Calculated properties

| Compound | Symmetry | System | Functional | Remark | Result | observed |
|---|---|---|---|---|---|---|
| CdAs2 | I4122 | Mg substituting for Cd, 1 in 8 | AM05 | doubtful: it includes the strain energy of another functional's geometry | substitution energy -0.76 eV | - |
| MgCd2Hg2S5 | Imm2 | (100) surface, 4.1 Å film | DFT (PBEsol) | - | ionization potential 5.77 eV | - |
| (010) TiSn₂ surface | Fddd | 9.7 Å thick film | DFT (PBEsol) | - | density of states within about 0.2 eV of the Fermi level 0.819 states/eV per atom | - |
| SrCa₂NSb | P4/mmm | - | r2SCAN meta-GGA | - | volume 24.5 Å³ per atom | - |
| (100) Mg₃Rh₂Zn₄ surface | C2/m | 4.2 Å thick film | HSE12s | - | work function 3.95 eV | - |
| DyNi₄Cd | F4̄3m | In dopant on a Cd site, 1-in-4 replacement | HSE06 hybrid DFT | not the ground state; doubtful: it includes the strain energy of another functional's geometry | substitution energy -1.40 eV | - |
| Cd₂ZnWO₆ | P2₁/c | Hg dopant on a Zn site, 1-in-4 replacement | HSE06 hybrid DFT | - | substitution energy 3.32 eV | - |
| Ti3V2C5 | C2/m | (010) surface, 8.4 Å film | HSE06 hybrid DFT | doubtful: it includes the strain energy of another functional's geometry | surface energy 1.53 J/m² | - |
| Nb2CSe2 | R-3m | sheet, 2 layers | HSE06+D3(BJ) | doubtful: the differences between the cells may be largely numerical noise or rounding | work function 5.14 eV | - |
| TaSe3 | P21/m | sheet, 1 layer | PET-OMat-S (machine-learned potential) | doubtful: it includes the strain energy of another functional's geometry | energy of formation -0.64 eV per atom | - |
| Sr₂Ag₄BiSb₃ | P4̄m2 | - | HSE06 hybrid DFT | - | density of states within about 0.4 eV of the Fermi level 0.215 states/eV per atom | - |
| (100) CoPt₈ surface | I4/mmm | 4.1 Å thick film | vdW-DF2 | - | work function 5.61 eV | - |
| Y₂RhSi₂ | C2/m | - | PET-MAD-S 1.6 (machine-learned potential) | - | energy of formation -1.05 eV per atom | - |
| niobium oxytriiodide | C2 | Mo dopant on a Nb site, 1-in-6 replacement | rVV10 | - | substitution energy 1.96 eV | - |
| θ-Al2O3 | C2/m | - | HSE06 hybrid DFT | - | calculated widest gap near the Fermi level 6.595 eV; calculated gap between filled and empty levels 6.595 eV | band gap 7.4 eV (θ) |
| TiMoB4 | P6/mmm | neutral Mo vacancy, 24-atom cell, from the pure elements | r2SCAN meta-GGA | - | defect formation energy 0.70 eV | - |
| MgZn₅S₅Se | Pm | neutral vacant S site (site 5 of 5), 24-site supercell, all Δμ = 0 relative to the elemental phases | DFT (PBEsol) | - | defect formation energy 3.71 eV | - |
| Mg₃AuAg₂ | P3̄m1 | neutral Ag-on-Au antisite defect, 36-site supercell, all Δμ = 0 relative to the elemental phases | r2SCAN meta-GGA | - | defect formation energy 0.90 eV | - |
| TaPd6Cu5 | Cmmm | - | vdW-DF3-opt1 | - | density of states within about 0.4 eV of the Fermi level 0.358 states/eV per atom | - |
| ordered HfTaS₁.₅Se₂.₅ | Pm | - | rMS-RPBEl | - | density of states within about 0.4 eV of the Fermi level 0.342 states/eV per atom | - |
| scandium(III) sulfide | - | Bi dopant on a S site (3-fold site) in a sheet, 1-in-21 replacement | r2SCAN meta-GGA | doubtful | work function 5.45 eV | - |
| (010) Co₃Si surface | Cmcm | 11.0 Å thick film | HSE06 hybrid DFT | doubtful | work function 4.33 eV | - |
| Sc₃ZnN₂ | P6₃/mmc | In dopant on a Zn site, 1-in-8 replacement | MS-PBEl | doubtful: it includes the strain energy of another functional's geometry | substitution energy -0.86 eV | - |
| PtNiAl₂ | Fm3̄m | - | DFT (PBEsol) | - | elastic constant C44 102.0 GPa; Poisson's ratio (Hill average) 0.382 | - |
| Mn2Ga5 | P4/mbm | (100) surface, 4.3 Å film | r2SCAN meta-GGA | - | surface energy 1.11 J/m² | - |
| ordered CdS₀.₅Se₀.₅ | Cm | neutral S-on-Se antisite defect (site 2 of 2), supercell size: 32 atoms | DD-PBE0 | - | calculated widest gap near the Fermi level 1.893 eV; calculated gap between filled and empty levels 1.893 eV | - |
| Hf₃Cu | P4/mmm | Ni dopant on a Cu site, 1-in-8 replacement | HSE06 hybrid DFT | - | density of states within about 0.4 eV of the Fermi level 0.702 states/eV per atom | - |
| ZnVO₃ | Cmcm | - | DFT-LDA | doubtful: it includes the strain energy of another functional's geometry | energy of formation -2.18 eV per atom | - |
| ZrPt₆Ag | P4/mmm | neutral Pt-on-Ag antisite defect, supercell size: 32 atoms | BEEF-vdW | - | density of states within about 0.4 eV of the Fermi level 0.856 states/eV per atom | - |
| AgZn₇Ga₄ | P3̄m1 | neutral vacant Ga site (site 2 of 2), supercell size: 48 atoms | r2SCAN meta-GGA | - | density of states within about 0.4 eV of the Fermi level 0.296 states/eV per atom | - |
| TiRu6Si5 | Cmmm | (010) surface, 12.4 Å film | HSE06 hybrid DFT | doubtful | density of states within about 0.2 eV of the Fermi level 0.221 states/eV per atom | - |
| WTi₃O₈ | Pmm2 | neutral vacant O site (site 1 of 6), 24-site supercell, all Δμ = 0 relative to the elemental phases | DFT (PBEsol) | - | defect formation energy 3.50 eV | - |